| Formula | Symmetry | Case | Theory | Remark | Result | experiment |
|---|---|---|---|---|---|---|
| Ca2CuO2Cl2 | I4/mmm | (001) in-plane biaxial strain of -1% | LDA | doubtful | average of the two in-plane principal stresses (tension taken as positive) -2.635 GPa | - |
| PdPtSbPb | P3m1 | - | PET-OMAD-S (machine-learned potential) | - | GH 30.13 GPa; E_VRH 82.82 GPa; elastic tensor component C11 136.4 GPa; elastic tensor component C12 94.58 GPa; elastic tensor component C13 89.22 GPa; elastic tensor component C33 176.9 GPa | - |
| nickeline (NiAs) | P63/mmc | -2.4% biaxial strain parallel to (0001), zero out-of-plane strain | RPBE+SOC | - | density of states within about 0.2 eV of the Fermi energy 0.516 states/eV per atom | - |
| In2GaN3 | P3m1 | - | MACE-MPA-0 (machine-learned potential) | - | bulk elastic modulus 120 GPa | - |
| LuRe2SiC | Cmcm | - | SevenNet-l3i5 (machine-learned potential) | - | bulk elastic modulus 212 GPa | - |
| Ge2Bi4Se3Te5 | R3m | - | LDA | - | average volume per atom 29.4 Å^3/atom | - |
| ZrGe2SiO8 | C2 | (001) in-plane biaxial strain of -1.5% | PBEsol | - | average volume per atom 16.4 Å^3/atom | - |
| Ni2Mn3O8 | Cmce | - | PBE+U | - | average volume per atom 10.8 Å^3/atom | - |
| W3MoSe12 | P4 | - | PBEsol | - | average volume per atom 28.3 Å^3/atom | - |
| W2SSe3 | P3m1 | - | PBE+D3(BJ) | - | average volume per atom 19.2 Å^3/atom | - |
| KLaSn2O6 | Fm-3m | - | LDA+U | - | Hill-averaged Poisson ratio 0.267; isotropic aggregate VP 6.874 km s⁻¹; S-wave velocity of the polycrystalline material 3.876 km s⁻¹; θD^el 547.5 K | - |
| Lu2FeAl3 | R-3m | - | r2SCAN+rVV10 | - | total magnetic moment per atom 0.42 μB/atom | - |
| Mo4SSe5Te2 | P3m1 | +1.6% biaxial strain parallel to (0001), zero out-of-plane strain | GLLB-SC | - | calculated Eg^dir 0.952 eV | - |
| Ta | Im-3m | - | PBEsol+SOC | - | density of states within about 0.2 eV of the Fermi energy 1.377 states/eV per atom; average Fermi velocity 5.917 10⁵ m/s | - |
| HfSiO4 | P21/c | - | TASK | - | hole effective mass mh* harmonically averaged over directions 1.538 m₀ | - |
| PbO | - | sheet, -1% biaxial strain in its plane | PBE | - | strain energy Es 1.771 meV per atom; mean in-plane 2D stress (positive = tensile) -0.557 N/m | - |
| β-LiAsSe2 | - | - | r2SCAN | doubtful: it includes the strain energy of another functional's geometry | formation energy from the elements -0.63 eV per atom | - |
| CaMg4Nd | F-43m | - | PBEsol | not the ground state | theoretical density 2.849 g/cm3; average nearest-neighbor distance 3.242 Å; cell length a 8.691 Å; mean distance between the neodymium site and the 16 closest atoms 3.642 Å | - |
| Na2CaCoF7 | Ima2 | - | r2SCAN | - | largest single-site spin moment (m_max) 3.250 μ_B | - |
| tetragonal Fe2As | - | (001) in-plane biaxial strain of +0.75% | PBE | - | density of states within about 0.2 eV of the Fermi energy 0.894 states/eV per atom; spin polarization around the Fermi energy -70.07 %; largest single-site spin moment (m_max) 2.549 μ_B; strain energy Es 0.455 meV per atom; average of the two in-plane principal stresses (tension taken as positive) 1.220 GPa | unstrained Fe2As (Cu2Sb type, P4/nmm): ordered moment = 1.28 μB (for Fe, site M(I)) |
| HfSi3O8 | Cmmm | - | revTPSS | - | conduction-band effective mass 0.73 m₀ | - |
| MoSSe | P-6m2 | +1% uniaxial strain along [0001] | LDA | - | average volume per atom 18.4 Å^3/atom | - |
| Ge2SSe | - | sheet | PBEsol | - | ionization potential 4.38 eV | - |
| ReMoSe4 | - | sheet | r2SCAN | - | density of states within about 0.2 eV of the Fermi energy 0.407 states/eV per atom | - |